Simulation summary

Compound; Symmetry; Case; Theory; Remark; Result
Sc7As2Te2; Imm2, no. 44; neutral As vacancy (VAs), 33-atom cell, from the pure elements; DFT-PBEsol; -; formation energy 4.00 eV
(110)-oriented SrMoF6 surface; I4/m, no. 87; 13.0 Å film; SevenNet-0 (machine-learned potential); -; surface energy 0.29 J/m²
(100)-oriented AuSn5Sb4 surface; I4/mmm, no. 139; 4.2 Å film; DFT-HSE06; -; theoretical band gap 0.00 eV
Sc3ZrO; Pm-3m, no. 221; neutral Sc vacancy (VSc), 40-atom cell; DFT-r2SCAN; -; density of states within about 0.4 eV of the Fermi level 1.284 states/eV per atom
Mg4YPt5; P4/mmm, no. 123; neutral Pt on the Mg site (PtMg) (10-fold site), 40-atom cell; DFT-r2SCAN; -; density of states within about 0.4 eV of the Fermi level 0.320 states/eV per atom
K5SrNa2Ag4As4; P1; middle pair; vdW-DF-C09; doubtful: it includes the strain energy of another functional's geometry; interaction energy of the pair (negative for attraction) -0.011 eV
Ca2RhIn8; P4/mmm, no. 123; neutral In vacancy (VIn) (site 1 of 3), 33-atom cell; SOGGA; -; density of states within about 0.4 eV of the Fermi level 0.444 states/eV per atom
Lu2MoO6; I-42m, no. 121; -; DFT-HSE06; -; volume 13.6 Å³ per atom
ZrAgAl; P63/mmc, no. 194; -; PET-MAD-S 1.6 (machine-learned potential); without LO-TO splitting; highest zone-center phonon frequency 298 cm⁻¹
Tl4ZrTe4; C2/m; (110) surface, 8.1 Å film; DFT-r2SCAN; -; electron affinity 3.59 eV
rock-salt ScP; Fm-3m, no. 225; S-for-P substitution (SP), 1 in 27; DFT-r2SCAN; -; "lattice constant a 5.316 Å; mean distance from the doped site to its 6 nearest neighbours 2.691 Å; change in volume per atom -0.140 %"
Mg2Cd3Se3Te2; Cm; -; DFT (LDA); -; theoretical gap between filled and empty levels 0.191 eV
L21 MnRh2Al; -; -; r2SCAN+rVV10; -; "density of states within about 0.2 eV of the Fermi level 0.586 states/eV per atom; mean Fermi velocity 3.037 10⁵ m/s; spin polarisation near the Fermi level 63.53 %; largest spin moment on one atom 3.806 μB"
Co5Ni; P-62m, no. 189; -; r2SCAN+rVV10; -; net magnetic moment 1.58 μB per atom
Sb6Se4Te5; C2/m, no. 12; freestanding sheet, 1 layer; r2SCAN+D3(BJ); -; cleavage energy 0.30 J/m²
Ba6Ag5Ga; C2/m, no. 12; neutral Ag vacancy (VAg) (site 3 of 3), 24-atom cell, from the pure elements; DFT-r2SCAN; -; formation energy 0.43 eV
ordered TaW0.5Mo2.5; Fmmm, no. 69; -; r2SCAN+D3(BJ)-ATM+SOC; -; density of states within about 0.4 eV of the Fermi level 0.459 states/eV per atom
VAgAl2; P4/mmm, no. 123; -; DFT-PBEsol; -; elastic Debye temperature 420.7 K
Fr2HCl; R-3m; (10-10) surface, 8.2 Å film; DFT-PBEsol; -; surface energy 0.20 J/m²
MoNiAu2; P4mm, no. 99; -; DFT-HSE06; -; density of states within about 0.4 eV of the Fermi level 0.537 states/eV per atom
delafossite AgInO2; -; Rh-for-Ag substitution (RhAg), 1 in 7; DFT-HSE06; doubtful: differences from other cells or methods may come from unequal k-meshes, smearings or other settings; largest spin moment on one atom 1.493 μB
In3GaSe3S; Pm, no. 6; freestanding sheet, 1 layer; rVV10; -; formation energy -0.45 eV per atom
TiCo6P4; P-6m2; C substituting for P (6-fold site), 1 in 12; DFT-r2SCAN; -; substitution energy 2.51 eV
Rb2MnI6; Fm-3m, no. 225; neutral I on the Mn site (IMn), 36-atom cell; r2SCAN+rVV10; -; "net spin moment of the cell 10 μB; largest spin moment on one atom 4.021 μB"
Ca2CrTaO6; C2/m, no. 12; neutral Cr on the Ca site (CrCa), 40-atom cell, from the pure elements; WC; "not the ground state; doubtful: it includes the strain energy of another functional's geometry"; formation energy 5.13 eV
Tl2SnTe5; Fmmm, no. 69; Sb-for-Te substitution (SbTe) (4-fold site), 1 in 20; DFT (LDA); doubtful: the moment doesn't fit the electron count, so bands are partly filled on this k-mesh; "net spin moment of the cell 0.554 μB; largest spin moment on one atom 0.230 μB"
Ni3Sn-type Ni3In; -; -; DFT-HSE06; -; "density of states within about 0.4 eV of the Fermi level 0.368 states/eV per atom; spin polarisation near the Fermi level -35.02 %; largest spin moment on one atom 0.678 μB"
(100)-oriented ordered Ga0.5Al0.5P surface; C2/m, no. 12; 6.4 Å film; HSE12s; -; ionization potential 6.08 eV
Ba3Sr3As4P2; P-62m, no. 189; Cs-for-Ba substitution (CsBa), 1 in 9; DFT-r2SCAN; -; "lattice constant a 8.446 Å; lattice constant c 6.458 Å; mean distance from the doped site to its 6 nearest neighbours 3.479 Å; change in volume per atom 1.075 %"
(110)-oriented MnPd4Cu4 surface; I4/mmm, no. 139; 11.1 Å film; DFT-HSE06; -; net magnetic moment 0.52 μB per atom
(11-20)-oriented In3GaP2Sb2 surface; R3m, no. 160; 8.6 Å film; DFT-PBEsol; -; electron affinity 3.92 eV
double perovskite Ba2ScTaO6; Fm-3m, no. 225; -; G0W0+BSE; -; "binding energy of the lowest direct exciton 0.479 eV; refractive index at 589 nm with excitons 2.255"